PBE run on RbCuTe (P4/nmm) finished: calculated band gap = 0.6 eV
BLYP run on NbMo (Cmmm) finished: volume = 18 Å³ per atom
LDA (VWN) run on CoMn (No. 123) finished: net moment = 0.2 μB per atom
r2SCAN run on InGa2AlO6 (Cm), at 9 GPa finished: mean electron mass = 0.27 electron masses
SCAN run on GaIn₃Sb₄ (No. 156) (remark: doubtful) finished: density of states within about 0.2 eV of the Fermi level = 0.026 states/eV per atom
r2SCAN run on palladium sulfide (No. 131) finished: bulk modulus = 109 GPa
PBEsol run on AlC₂Nb₃ (No. 194) finished: volume = 13 Å³ per atom
HSE06@PBE run on cadmium bromide, freestanding sheet finished: calculated smallest direct gap = 4.289 eV
r2SCANh run on sodium hexafluoroarsenate (No. 225) finished: calculated band gap = 7.0 eV
HSE06@PBE run on AlB₃Ga₂N₆ (No. 38), at 3 GPa finished: calculated smallest direct gap = 3.618 eV
PBEsol run on InScN2 (P3m1), -2% uniaxial strain along [1-100] finished: lattice constant a = 3.490 Å, lattice constant c = 5.502 Å, density = 5.300 g/cm³, mean distance to the nearest neighbour = 2.105 Å, shortest distance from N to its first shell of neighbours = 2.092 Å, longest distance from N to its first shell of neighbours = 2.176 Å
HSE06@PBE run on GaK₂NaP₂ (No. 72) finished: calculated band gap = 2.0 eV
PBE run on BiKO₂ (No. 166) finished: hole mass (harmonic mean over directions) = 2.475 m_e
r2SCAN run on HgSTeZn (No. 156), (0001) in-plane biaxial strain of -0.75% finished: strain normal to the (0001) plane = 0.515 %
HSE06 run on CrGe₂MoTe₆, freestanding sheet finished: largest spin moment on one atom = 3.489 μB
GFN1-xTB (tight binding) run on Mo4S4Se3Te (P3m1), +2.25% biaxial strain in the (0001) plane (remark: doubtful: it relaxed to a cell whose proportions differ from the given one's by over 8%) finished: volume = 20 Å³ per atom